{"compound": "HgZn2S3", "space_group": "Pmm2", "system": "neutral Zn vacancy (site 2 of 3), 48-atom cell, from the pure elements", "method": "r2SCAN+SOC", "formation enthalpy [eV]": 4.14}
{"compound": "SbP5", "space_group": "Cm", "system": "neutral P vacancy (site 4 of 5), 60-atom cell, Sb-rich", "method": "r2SCAN+rVV10", "remark": "doubtful: it includes the strain energy of another functional's geometry", "formation enthalpy [eV]": 1.41}